Simulation summary

r²SCAN predicts that wurtzite GaN with Mg on 12.5% of the cation sites and Sn on 12.5% of the cation sites (stress-free, one quasi-random Ga36Mg6Sn6N48 cell, single domain) (remark: not checked against measurements) has a piezoelectric constant e33 of 0.98 C/m², a piezoelectric constant e31 of -0.47 C/m², a piezoelectric constant e15 of -0.31 C/m² and a piezoelectric constant e31,f of a clamped film of -0.74 C/m².